DFT results

formula  case  theory  ⁶⁷Zn quadrupolar coupling constant CQ [MHz]  Voronoi spin population of the atom [electrons]
sapphire (Al₂O₃)  complex of substitutional carbon on the aluminum site and substitutional zinc on the aluminum site, charge -1, spin 1/2, about C1 symmetry, nucleus: Zn with 6 O at 1.92 to 2.20 Å, part of the defect, 2.84 Å from the atom with the most spin  PBEsol on HSE06 geometries  17.4  0.002